Formula	Case	Method	Remark	Result
bare Cu(111)	SiH3(NSi2H6) adsorbed on a full inhibitor layer of butanethiol (bound by BuSH → C4H9S* + ½ H2; 6.1 per nm²), 1.48 nm² cell	rev-vdW-DF2//r²SCAN+rVV10	not checked against measurements	E_ads of the molecule (negative = bound) -0.32 eV
clean tungsten (110) surface	reaction [C6H6N]* + HfCpCl3 → Cl* + [C6H6N]Hf(C5H5)Cl2* (HfCpCl3 = trichloro(cyclopentadienyl)hafnium) at a full inhibitor layer of aniline (bound by aniline → C6H6N* + ½ H2; 2.7 per nm²), 1.48 nm² cell	r²SCAN+rVV10	not checked against measurements	reaction energy from the separated reactants to the adsorbed products -0.95 eV